{"compound": "gas-phase dissociation Ge(OMe)4 → Ge(OMe)3 + OCH3", "method": "B2GP-PLYP-D3(BJ)//ωB97X-D3(BJ)", "remark": "not checked against measurements", "bond dissociation energy at 0 K [eV]": 3.92}
{"compound": "gas-phase dissociation Ta(NtBu)(NH2)3 → Ta(NtBu)(NH2)2 + NH2", "method": "PBE0-D3(BJ)//ωB97X-D3(BJ)", "remark": "not checked against measurements", "bond dissociation energy at 0 K [eV]": 4.34}
{"compound": "reaction MoO2Cl2(AsH3)(g) → MoO2Cl2(g) + AsH3(g)", "method": "r²SCAN-D4//ωB97X-D3(BJ)", "remark": "not checked against measurements", "bond dissociation energy at 0 K [eV]": 0.02}
{"compound": "the gas-phase dissociation GeOBr2 → GeBr2 + O", "method": "PBE0-D3(BJ)//ωB97X-D3(BJ)", "remark": "not checked against measurements", "bond dissociation energy at 0 K [eV]": 3.26}
{"compound": "AsHI → AsH + I (gas phase)", "method": "PBE0-D3(BJ)//ωB97X-D3(BJ)", "remark": "not checked against measurements", "bond dissociation energy at 0 K [eV]": 2.16}
{"compound": "loss of one Ga atom from Ga(OAc) to give OAc in the gas phase", "method": "B2GP-PLYP-D3(BJ)//ωB97X-D3(BJ)", "remark": "not checked against measurements", "bond dissociation energy at 0 K [eV]": 4.72}
{"compound": "RuO2Br → RuOBr + O (gas phase)", "method": "r²SCAN-D4//ωB97X-D3(BJ)", "remark": "not checked against measurements; a ground state's spin is unsure", "bond dissociation energy at 0 K [eV]": 5.35}
{"compound": "the gas-phase dissociation SH(OEt) → SH + OEt", "method": "ωB97M-V//ωB97X-D3(BJ)", "remark": "not checked against measurements; a structure keeps a stray imaginary mode", "bond dissociation energy at 0 K [eV]": 2.53}
{"compound": "gas-phase dissociation CoCp(CO) → CoCp + CO", "method": "PBE0-D3(BJ)//ωB97X-D3(BJ)", "remark": "not checked against measurements", "bond dissociation energy at 0 K [eV]": 2.10}
{"compound": "the gas-phase dissociation ZnEt(nPr) → Zn(nPr) + C2H5", "method": "B2GP-PLYP-D3(BJ)//ωB97X-D3(BJ)", "remark": "not checked against measurements", "bond dissociation energy at 0 K [eV]": 2.74}
{"compound": "gas-phase dissociation Ru(dmbd) → Ru + dmbd", "system": "dmbd: 2,3-dimethylbutadiene", "method": "B2GP-PLYP-D3(BJ)//ωB97X-D3(BJ)", "remark": "not checked against measurements; an atom's spin-orbit lowering may be too small", "bond dissociation energy at 0 K [eV]": 2.69}
{"compound": "the gas-phase dissociation CuCl(PF3) → CuCl + PF3", "method": "PBE0-D3(BJ)//ωB97X-D3(BJ)", "remark": "not checked against measurements", "bond dissociation energy at 0 K [eV]": 1.61}
{"compound": "gas-phase dissociation MoCp(allyl) → Mo(allyl) + Cp", "method": "PBE0-D3(BJ)//ωB97X-D3(BJ)", "remark": "not checked against measurements; a ground state's spin is unsure", "bond dissociation energy at 0 K [eV]": 4.10}
{"compound": "gas-phase dissociation RuCp(allyl) → Ru(allyl) + Cp", "method": "ωB97M-V//ωB97X-D3(BJ)", "remark": "not checked against measurements", "bond dissociation energy at 0 K [eV]": 4.34}
{"compound": "gas-phase dissociation ZnEt(OSiMe3) → Zn(OSiMe3) + C2H5", "method": "ωB97M-V//ωB97X-D3(BJ)", "remark": "not checked against measurements", "bond dissociation energy at 0 K [eV]": 3.02}
{"compound": "gas-phase dissociation GeMe3(SiH3) → GeMe2(SiH3) + CH3", "method": "PBE0-D3(BJ)//ωB97X-D3(BJ)", "remark": "not checked against measurements", "bond dissociation energy at 0 K [eV]": 3.20}
{"compound": "reaction SnCl(OH)3(g) → SnCl(OH)2(g) + OH(g)", "method": "ωB97M-V//ωB97X-D3(BJ)", "remark": "not checked against measurements", "bond dissociation energy at 0 K [eV]": 3.68}
{"compound": "reaction Co(SiH3)(CO)3(g) → Co(CO)3(g) + SiH3(g)", "method": "PBE0-D3(BJ)//ωB97X-D3(BJ)", "remark": "not checked against measurements; the double hybrid and the other functionals disagree", "bond dissociation energy at 0 K [eV]": 1.96}
{"compound": "MoCl4 → MoCl3 + Cl (gas phase)", "method": "r²SCAN-D4//ωB97X-D3(BJ)", "remark": "not checked against measurements", "bond dissociation energy at 0 K [eV]": 3.65}
{"compound": "gas-phase dissociation Ta(NtBu)H → Ta(NtBu) + H", "method": "B2GP-PLYP-D3(BJ)//ωB97X-D3(BJ)", "remark": "not checked against measurements; a ground state's spin is unsure; lacks the spin-orbit correction", "bond dissociation energy at 0 K [eV]": 2.58}
{"compound": "gas-phase dissociation Rh(MeCp)(C2H4)2 → Rh(MeCp)(C2H4) + C2H4", "method": "PBE0-D3(BJ)//ωB97X-D3(BJ)", "remark": "not checked against measurements", "bond dissociation energy at 0 K [eV]": 1.70}
{"compound": "gas-phase dissociation Nb(NtBu)F2 → Nb(NtBu)F + F", "method": "ωB97M-V//ωB97X-D3(BJ)", "remark": "not checked against measurements", "bond dissociation energy at 0 K [eV]": 6.45}
{"compound": "Co(O)H2 → CoH2 + O (gas phase)", "method": "PBE0-D3(BJ)//ωB97X-D3(BJ)", "remark": "not checked against measurements; the double hybrid and the other functionals disagree; a species has a lower, rearranged form; the neutral has a lower form", "bond dissociation energy at 0 K [eV]": 2.75}
{"compound": "InCl(PH3) → In(PH3) + Cl (gas phase)", "method": "B2GP-PLYP-D3(BJ)//ωB97X-D3(BJ)", "remark": "not checked against measurements", "bond dissociation energy at 0 K [eV]": 4.48}
{"compound": "the gas-phase dissociation HfI(NMe2) → Hf(NMe2) + I", "method": "B2GP-PLYP-D3(BJ)//ωB97X-D3(BJ)", "remark": "not checked against measurements; includes a large, rough spin-orbit shift", "bond dissociation energy at 0 K [eV]": 3.84}
{"compound": "the gas-phase dissociation Ir(C5Me5) → Ir + C5Me5", "method": "ωB97M-V//ωB97X-D3(BJ)", "remark": "not checked against measurements; includes a large, rough spin-orbit shift; a ground state's spin is unsure", "bond dissociation energy at 0 K [eV]": 2.97}
{"compound": "gas-phase dissociation SnMe3(OPh) → SnMe2(OPh) + CH3", "method": "B2GP-PLYP-D3(BJ)//ωB97X-D3(BJ)", "remark": "not checked against measurements", "bond dissociation energy at 0 K [eV]": 2.87}
{"compound": "gas-phase dissociation GeMe2Cl2 → GeMeCl2 + CH3", "method": "PBE0-D3(BJ)//ωB97X-D3(BJ)", "remark": "not checked against measurements", "bond dissociation energy at 0 K [eV]": 3.28}
{"compound": "SiF2Cl2 → SiFCl2 + F (gas phase)", "method": "PBE0-D3(BJ)//ωB97X-D3(BJ)", "remark": "not checked against measurements", "bond dissociation energy at 0 K [eV]": 6.48}
{"compound": "CHCl2I → CCl2I + H (gas phase)", "method": "CCSD(T)//ωB97X-D3(BJ)", "remark": "not checked against measurements", "bond dissociation energy at 0 K [eV]": 3.92}
{"compound": "MoF5(NH2) → MoF4(NH2) + F (gas phase)", "method": "PBE0-D3(BJ)//ωB97X-D3(BJ)", "remark": "not checked against measurements", "bond dissociation energy at 0 K [eV]": 3.10}
{"compound": "gas-phase dissociation GaH2(OiPr) → GaH2 + OiPr", "method": "r²SCAN-D4//ωB97X-D3(BJ)", "remark": "not checked against measurements", "bond dissociation energy at 0 K [eV]": 3.88}